tetragonal Al₃Co₂Fe (space group I4/mmm), I4/mmm ordering, 67% unlike pairs; EAM (force field); Voigt–Reuss–Hill shear modulus: 37.18 GPa; Young's modulus (Voigt–Reuss–Hill average): 101.8 GPa; highest zone-center phonon frequency of the computed cell: 335.4 cm-1; relative energy vs. P4/mmm ordering: -4.206 meV per atom; Voigt-Reuss-Hill Poisson ratio ν_VRH: 0.368; polycrystalline longitudinal elastic wave velocity v_l: 5.766 km/s
rhombohedral Cd₆MgS₇ (space group R3m), (0001) in-plane biaxial strain of +1.5%; GGA-PBEsol; directional harmonic mean hole mass ⟨1/m_h*⟩⁻¹: 0.368 m₀; strain energy E_s: 2.946 meV per atom; mean biaxial stress (tension positive): 1.424 GPa